Computed values

β-Ga2O3, substitutional Mo impurity at the Ga site (Mo_Ga), Ga tetrahedral site, +1 charge state, 2 unpaired electrons, phonon–carrier scattering omitted, 1e20 defects cm⁻³ by HSE06 (partly with r2SCAN force constants) + T-matrix and Boltzmann transport (remark: the same calculation in r2SCAN missed its lab check on dopants that give free carriers; leaves out scattering by the defect's spin or reorientation; the longest shear waves are probably too slow) → average defect scattering rate of 1 THz phonons from mass contrast alone 0.012 ns⁻¹
zinc oxide ZnO, substitutional Pt impurity at the Zn site (Pt_Zn), q = -1, S = 1/2, Pt relaxed off-site, no electron-phonon scattering, defect density 1e20 cm⁻³ by PBEsol (partly with r2SCAN force constants) + T-matrix and Boltzmann transport (remark: the same calculation in r2SCAN missed its lab check on dopants that give free carriers; leaves out scattering by the defect's spin or reorientation; the longest shear waves are probably too slow) → average defect scattering rate of 0.5 THz phonons from mass contrast alone 0.054 ns⁻¹, average defect scattering rate of 1 THz phonons from mass contrast alone 1.1 ns⁻¹
zinc-blende AlP, substitutional Ru impurity at the Al site (Ru_Al), q = +1, n_def = 1 × 10²⁰ cm⁻³, no scattering by free carriers by PBEsol (partly with r2SCAN force constants) + T-matrix and Boltzmann transport (remark: the same calculation in r2SCAN missed its lab check on dopants that give free carriers) → average defect scattering rate of 1 THz phonons from mass contrast alone 0.39 ns⁻¹, average defect scattering rate of 1.5 THz phonons from mass contrast alone 3.1 ns⁻¹, average defect scattering rate of 2 THz phonons from mass contrast alone 22 ns⁻¹, average defect scattering rate of 3 THz phonons from mass contrast alone 120 ns⁻¹, average defect scattering rate of 4 THz phonons from mass contrast alone 48 ns⁻¹, average defect scattering rate of 6 THz phonons from mass contrast alone 36 ns⁻¹
ZnInGaO4 [R3m], W on Ga's site, ordered model, charge +3, no free-carrier scattering, 1e20 defects/cm³ by PBEsol (partly with r2SCAN force constants) + T-matrix and Boltzmann transport (remark: the same calculation in r2SCAN missed its lab check on dopants that give free carriers; the real, disordered material conducts heat much less well) → average defect scattering rate of 1 THz phonons from mass contrast alone 0.33 ns⁻¹, average defect scattering rate of 1.5 THz phonons from mass contrast alone 2.3 ns⁻¹
zinc telluride ZnTe, substitutional Sn impurity at the Te site (Sn_Te), q = -2, n_def = 1 × 10²⁰ cm⁻³, no scattering by free carriers by HSE06 (partly with r2SCAN force constants) + T-matrix and Boltzmann transport (remark: the same calculation in r2SCAN missed its lab check on dopants that give free carriers; the change in the bonds probably reaches beyond the atoms calculated) → average defect scattering rate of 0.5 THz phonons from mass contrast alone 0.00045 ns⁻¹, average defect scattering rate of 1 THz phonons from mass contrast alone 0.011 ns⁻¹, average defect scattering rate of 1.5 THz phonons from mass contrast alone 0.12 ns⁻¹, average defect scattering rate of 2 THz phonons from mass contrast alone 0.18 ns⁻¹
3C-SiC [F-43m], substitutional Mg impurity at the C site (Mg_C), off-site Mg (Mg_i-vacancy-like), q = +1, spin moment 1 μ_B per defect, n_def = 1×10²⁰ cm⁻³, carrier scattering not included by HSE06 (partly with r2SCAN force constants) + T-matrix and Boltzmann transport (remark: the same calculation in r2SCAN missed its lab check on dopants that give free carriers; leaves out scattering by the defect's spin or reorientation; rough, as its electronic state depends on the k-points) → average defect scattering rate of 2 THz phonons from mass contrast alone 0.013 ns⁻¹, average defect scattering rate of 3 THz phonons from mass contrast alone 0.070 ns⁻¹, average defect scattering rate of 4 THz phonons from mass contrast alone 0.25 ns⁻¹, average defect scattering rate of 6 THz phonons from mass contrast alone 1.7 ns⁻¹, average defect scattering rate of 8 THz phonons from mass contrast alone 9.1 ns⁻¹, average defect scattering rate of 12 THz phonons from mass contrast alone 7.7 ns⁻¹
rutile SnO2 [P42/mnm], Co on Sn's site, neutral, 1 unpaired electron, 1e20 defects/cm³ by r2SCAN + T-matrix and Boltzmann transport (remark: this method missed its lab check; leaves out scattering by the defect's spin or reorientation) → average defect scattering rate of 1.5 THz phonons from mass contrast alone 0.19 ns⁻¹, average defect scattering rate of 2 THz phonons from mass contrast alone 0.66 ns⁻¹, average defect scattering rate of 3 THz phonons from mass contrast alone 4.2 ns⁻¹, average defect scattering rate of 4 THz phonons from mass contrast alone 21 ns⁻¹, average defect scattering rate of 6 THz phonons from mass contrast alone 40 ns⁻¹, average defect scattering rate of 8 THz phonons from mass contrast alone 34 ns⁻¹
indium nitride InN, substitutional B impurity at the In site (B_In), q = +1, S = 1/2, B relaxed off-site, no electron-phonon scattering, defect density 1e20 cm⁻³ by r2SCAN + T-matrix and Boltzmann transport (remark: this method missed its lab check on dopants that give free carriers; leaves out scattering by the defect's spin or reorientation) → average defect scattering rate of 0.5 THz phonons from mass contrast alone 0.016 ns⁻¹, average defect scattering rate of 1 THz phonons from mass contrast alone 0.24 ns⁻¹, average defect scattering rate of 1.5 THz phonons from mass contrast alone 1.1 ns⁻¹, average defect scattering rate of 2 THz phonons from mass contrast alone 3.0 ns⁻¹, average defect scattering rate of 3 THz phonons from mass contrast alone 22 ns⁻¹, average defect scattering rate of 4 THz phonons from mass contrast alone 52 ns⁻¹